With AM05, we obtain for Cu6Sn in R-3m, rhombohedral a N(E) within ~0.2 eV of EF of 0.290 states/eV per atom.

With BEEF-vdW, we obtain for Sc3Zn2In in P4/mmm, tetragonal a N(E) within ~0.2 eV of EF of 0.864 states/eV per atom, a Voigt–Reuss–Hill shear modulus of 39.45 GPa, an E_Hill of 99.46 GPa, an elastic constant C11 of 99.23 GPa, an elastic constant C12 of 50.06 GPa and an elastic constant C13 of 58.84 GPa.

Calculations on Ni3AuC in Pm-3m, cubic with WC yield a N(E) within ~0.2 eV of EF of 1.044 states/eV per atom and a maximum local spin moment of 0.000 Bohr magnetons.

With r²SCAN, we obtain for Ti4InN2S in P-6m2, hexagonal (-1.2% biaxial strain in the (11-20) plane) a N(E) within ~0.2 eV of EF of 0.521 states/eV per atom, an energy difference ΔE with respect to the unstrained lattice of 4.175 meV atom⁻¹ and an average in-plane stress (tensile positive) of -4.277 GPa.

With r²SCAN, we obtain for MnOsSi2 in P2_1, monoclinic (at 12 GPa) a N(E) within ~0.2 eV of EF of 0.398 states/eV per atom, a spin polarisation near the Fermi level of -74.85 % and a maximum local spin moment of 1.048 Bohr magnetons.

Calculations on Rh2Al2Si in P-3m1, trigonal with LDA yield a N(E) within ~0.2 eV of EF of 0.394 states/eV per atom.

With MS-PBEl, we obtain for CaAuAs in P-6m2 (-1.2% uniaxial strain along [1-100]) a N(E) within ~0.2 eV of EF of 0.258 states/eV per atom, a mean Fermi velocity ⟨vF⟩ of 4.780 10⁵ m/s, an energy difference ΔE with respect to the unstrained lattice of 1.058 meV atom⁻¹ and a σ (uniaxial, tension positive) of -1.268 GPa.

Calculations on Ir3Au in I4/mmm with LDA yield a N(E) within ~0.2 eV of EF of 1.109 states/eV per atom.